Computed values

Crystal	Symmetry	System	Functional	Remark	Result
β-Si3N4	-	carbon–phosphorus complex (C_{N}–P_{Si}), charge -1, spin 1/2, on the N site with 3 Si at a mean 1.74 Å, about Cs symmetry, nucleus: Si with 4 N at 1.74 to 1.77 Å, 3.02 Å from the atom with the most spin	DD-PBE0 on HSE06 geometries	this charge is never the stable one	∫(ρ↑ − ρ↓) dV over the atom's Voronoi cell 0.008 electrons
Cl interstitial in amorphous In-Ga-Zn-O (In:Ga:Zn = 2:1:2)	-	E_F = E_CBM, with respect to ½Cl2, site geometry at charge -1: chloride ion, d(Cl–Zn) = 2.33 Å, d(Cl–In) = 2.78 Å	DFT-HSE06	a learned potential made the glass; not checked against measurements; one site in one model	formation energy of the defect in the -1 charge state -1.05 eV
gas-phase reaction Ru(CH2CHCH2)2(cod) → RuH(CH2CHCH2)(cod) + CH2CCH2	-	cod: 1,5-cyclooctadiene	transition-state theory on r²SCAN-D4//ωB97M-V with Lindemann falloff	the same calculation in ωB97M-V missed its lab check on main-group rates; the saddle lies below the separated products; a bond opens before this saddle, over an unknown barrier	decadic logarithm of the maximum rate coefficient in s⁻¹ at 300 °C in 100 Pa of N2 0.7
the gas-phase dissociative ionization e⁻ + SnClBr3 → SnBr3 + Cl⁺ + 2 e⁻	-	-	PBE0-D3(BJ)//ωB97X-D3(BJ)	not checked against measurements	minimum energy thermochemically required for the reaction at 0 K 16.37 eV
amorphous Ga2O3	-	Ga atom (neighbours O at 1.87, 1.90, 1.93, 1.96 and 1.99 Å; nearest metal Ga at 2.90 Å; 4.67 Å from the defect) at an O vacancy holding one H (charge 0; as H on metal; the missing O was bonded to 3 Ga; nearest metals Ga at 1.7 Å, Ga at 1.9 Å, Ga at 2.5 Å, Ga at 3.3 Å and Ga at 3.3 Å)	DFT-r2SCAN	not checked against measurements; a learned potential made the glass; this method's Ga and In couplings were 30 to 70% too small in two measured radicals; the isotropic part lacks core polarization; this form is never the stable one in HSE06	isotropic component of the ⁶⁹Ga hyperfine coupling tensor 103 MHz; smallest-magnitude ⁶⁹Ga A-tensor principal value 100 MHz; principal ⁶⁹Ga HFCC (middle in magnitude) 101 MHz; ⁶⁹Ga hyperfine principal value (largest in magnitude) 109 MHz
low-density amorphous structure of InGaZnO4 at 5.53 grams per cubic centimetre	-	Zn atom (neighbours O at 1.89, 1.94, 2.07, 2.19 and 2.37 Å; nearest metal Ga at 2.92 Å; 3.93 Å from the defect) at interstitial H (charge 0; as H on metal; nearest metals Zn at 1.7 Å, Zn at 1.8 Å, Ga at 3.1 Å, Zn at 3.4 Å and Ga at 3.6 Å)	DFT-r2SCAN	a learned potential made the glass; the structure isn't a minimum in HSE06; this form is never the stable one in HSE06	N_s↑ − N_s↓ in the atom's PAW sphere -0.003 electrons; p-projected spin density integrated over the atomic PAW sphere -0.001 electrons; on-site d spin population (PAW sphere) 0.018 electrons
wurtzite GaN	P63mc	lithium incorporated on the gallium sublattice (Li_{Ga}), total magnetization (μB): 1 for q = -1, 0 for q = -2	DFT-r2SCAN	such values missed their lab check	1D effective phonon energy ħΩ, charge -1, -1/-2 CCD 30 meV; reorganization energy in charge state -2, from the optimized geometry of charge state -1 0.56 eV; Huang-Rhys parameter for charge state -2, from the relaxed geometry of charge state -1 11; 1D effective phonon energy ħΩ, charge -2, -1/-2 CCD 44 meV; FWHM at 0 K of the luminescence from electron capture by a centre of charge -1 0.44 eV
the reaction CH2OH* → CHOH* + H* on Si-terminated CoSi2(111)	-	-	RPBE//rev-vdW-DF2	not checked against measurements	reaction energy for separately adsorbed reactants and products 0.17 eV
vacancy of S in free-standing monolayer WSSe (Janus 2H)	-	-	rev-vdW-DF2	-	equilibrium charge state at midgap 0.00 e
dissociation of adsorbed PH2 into adsorbed PH and H on the Al/Ni-terminated NiAl(110) surface	-	-	RPBE//rev-vdW-DF2	-	energy barrier for the surface reaction from the adsorbed initial state 0.33 eV
amorphous SiO2 with 4.1 OH/nm²	-	reaction O-H* + MoO2Cl2 → O-MoO2Cl* + HCl at a full inhibitor layer of 2,2,6,6-tetramethyl-3,5-heptanedione (enol) (bound by Hthd + OH* → C11H19O2* + H2O; 1.4 per nm²), less one molecule per cell,, 1.45 nm² supercell, gas pressure 10 Pa	transition-state theory on r²SCAN+rVV10	not checked against measurements; one patch of a glass that a learned potential made; the slab has a lower form; with estimated vibrations	Arrhenius activation energy at 400 °C, relative to the adsorbed state 0.57 eV; log10 A (s⁻¹), reaction from the adsorbed state, 400 °C 13.2; log10[k(400 °C)/s⁻¹] for the adsorbed precursor state reacting 9.0; log10(k_−1/s⁻¹) for the reverse step at 400 °C 10.4; Arrhenius activation energy for desorption of the gaseous product at 400 °C 0.40 eV; log10 A (s⁻¹) for desorption of the gaseous product at 400 °C 15.6
the reaction SiH2F* → SiH2* + F* on Si-terminated tetragonal MoSi2(112)	-	-	r²SCAN+rVV10//rev-vdW-DF2	the same calculation in rev-vdW-DF2 missed its lab check	energy barrier for the surface reaction from the adsorbed initial state 0.77 eV
gas-phase reaction HfCl3 → HfCl2 + Cl	-	-	a collision-limit estimate on r²SCAN-D4//PBE0-D3(BJ) with Lindemann falloff	not checked against measurements	decadic logarithm of the maximum rate coefficient in s⁻¹ at 300 °C in 100 Pa of N2 -33.3
an O vacancy with added 2 H near the interface of amorphous Al2O3 on β-Ga2O3(-201)	-	1.1 Å into the amorphous Al2O3 from interface 1	DFT-r2SCAN	one site in one model; this method missed its lab check	Al–H interatomic distance, q = +2 1.690 angstrom; harmonic Al-H bond-stretching frequency, q = +2 1474 cm^-1; anharmonic Al–H stretch-mode frequency at charge state +2 1425 cm^-1; harmonic Al-D stretch wavenumber at charge state +2 1061 cm^-1; anharmonic Al-D stretching frequency, charge state +2 1035 cm^-1
gas-phase dissociative electron attachment e⁻ + nBuSH → CH3CH2CH2CHSH⁻ + H	-	parent molecule: 1-butanethiol	CCSD(T)//ωB97X-D3(BJ)	not checked against measurements	minimum energy thermochemically required for the reaction at 0 K 3.34 eV
Cu substituting for Si at the Σ13 (510)[001] symmetric tilt grain boundary in diamond-cubic Si	-	substituting for Si 0.2 Å from the boundary plane, charge 0, one solute atom per 1.51 nm²	DFT-r2SCAN	not checked against measurements	energy change on moving the solute from a substitutional site in bulk Si to the segregation site -0.51 eV